Crystal, Symmetry, Theory, Result
Zr4Mn2In5, P2/m, r2SCAN+SOC, spin magnetization 0.24 T
VO(SeO3), P21/c, r2SCAN+U, mh* (3° from c) 4.1 m_e; hole effective mass along [010] 7.3 m_e; effective mass of holes at 3° to the bc-plane normal 20 m_e
BaRh2SnGe, I4mm, r2SCAN, Sn 5p orbital occupancy per atom 2.9; mean energy of the filled tin 5p states measured from the Fermi level -2.83 eV; Ge 4s orbital occupancy per atom 1.5; mean energy of the filled germanium 4s states measured from the Fermi level -8.98 eV; Ge 4p orbital occupancy per atom 2.9; mean energy of the filled germanium 4p states measured from the Fermi level -3.27 eV
SrGdCuSe3, Pnma, r2SCAN+rVV10, centre of gravity of the occupied Se 4p states with respect to the top of the valence band -2.72 eV
LaPdGeSi2, I4mm, r2SCAN, Drude plasma energy ħΩ_p 4.70 eV; √⟨v_F²⟩ 8.61 ×10⁵ m/s; ρλ 19.9 ×10⁻¹⁶ Ω m²; minimum plasma frequency 2.58 eV; maximum Drude plasma frequency 5.46 eV; ρλ product along the best axis 15.2 ×10⁻¹⁶ Ω m²
Sr2ZnNbO6, P21/c, r2SCAN, maximum ρλ over the transport axes 36.2 ×10⁻¹⁶ Ω m²; spin polarization P of the electric current -100 %
Cr2MnGeN, I4/mcm, r2SCAN, formation energy from the elements -0.32 eV atom⁻¹
Zn(NH3)CO3, Pna21, r2SCAN+rVV10, N 2p orbital occupancy per atom 4.4; centre of gravity of the occupied N 2p states with respect to the top of the valence band -5.42 eV; H 1s orbital occupancy per atom 0.4; centre of gravity of the occupied H 1s states with respect to the top of the valence band -6.67 eV
HoIr2, Fd-3m, r2SCAN, Ho 5d orbital occupancy per atom 2.2; mean energy of the filled holmium 5d states measured from the Fermi level -3.06 eV; Ir 5d orbital occupancy per atom 7.9; mean energy of the filled iridium 5d states measured from the Fermi level -3.10 eV
SbTeCl, P3m1, r2SCAN+rVV10, atomic volume 31.1 Å3/atom
Mg3Rh2In, Cmmm, r2SCAN, compression modulus 94 GPa
CuZn2WO6, P1, r2SCAN, hole mass 23° off the (010) normal 3.3 m_e; effective mass of holes at an angle of 20° to [101] 4.4 m_e; mh at 17° to the (001) plane normal 12 m_e